According to MACE-MPA-0 (machine-learned potential), Sc4PdPt3Zn2 [Cm] has a ΔE<sub>f</sub> of -0.94 eV per atom.

At the HSE06 level, Sc2MoN4 [Fddd] shows a ΔE<sub>f</sub> of -1.14 eV per atom.

According to HSE06, HfAu [No. 51] (remark: doubtful: it includes the strain energy of another functional's geometry) has a ΔE<sub>f</sub> of -0.40 eV per atom.

According to r2SCAN+D3(BJ)-ATM, LaYLuF<sub>3</sub>Br<sub>6</sub> [No. 8] has a ΔE<sub>f</sub> of -3.03 eV per atom.

At the PBEsol+D3 level, LiRbS [No. 131] shows a ΔE<sub>f</sub> of -1.05 eV per atom.

At the HSE06 level, CsRbK<sub>2</sub>OI<sub>2</sub> [No. 107] shows a ΔE<sub>f</sub> of -1.44 eV per atom.

At the r2SCAN+D4 level, ZnCdSi<sub>2</sub>P<sub>3</sub>As [No. 1] (remark: doubtful: it includes the strain energy of another functional's geometry) shows a ΔE<sub>f</sub> of -0.30 eV per atom.

According to LDA, MgCd3SeTe3 [Pm] (remark: doubtful: it includes the strain energy of another functional's geometry) has a ΔE<sub>f</sub> of -0.50 eV per atom.

At the HSE06 level, Na<sub>2</sub>LiI<sub>3</sub>Br<sub>6</sub> [No. 12] shows a ΔE<sub>f</sub> of -0.94 eV per atom.

At the optB88-vdW level, HfZr<sub>2</sub>CN<sub>2</sub> [No. 107] (remark: doubtful: it includes the strain energy of another functional's geometry) shows a ΔE<sub>f</sub> of -1.70 eV per atom.

According to r2SCAN+rVV10, Ge<sub>2</sub>SSe<sub>2</sub>Te [No. 156] has a ΔE<sub>f</sub> of -0.12 eV per atom.

According to r2SCAN+SOC, HgZn4Se4Te [Imm2] (remark: doubtful: it includes the strain energy of another functional's geometry) has a ΔE<sub>f</sub> of -0.65 eV per atom.